Calculated properties

1. the reaction NH3* + F* → NH2* + HF* on Mo(321) precovered with 7.2 F per nm², 1.11 nm² cell: harmonic transition-state theory on optB88-vdW//rev-vdW-DF2 (remark: the same calculation in rev-vdW-DF2 missed its lab check on clean surfaces' barriers; an adsorbed state may be short-lived) common logarithm of the rate constant of the back reaction in s⁻¹ per site, at 300 °C and unit coverages 9.9
2. dissociation of adsorbed HI into adsorbed H and I on Si-terminated hexagonal MoSi<sub>2</sub>(10-11): harmonic transition-state theory on optB88-vdW//rev-vdW-DF2 (remark: the same calculation in rev-vdW-DF2 missed its lab check on barriers; the surface itself rearranges) common logarithm of the rate constant of the back reaction in s⁻¹ per site, at 300 °C and unit coverages -1.3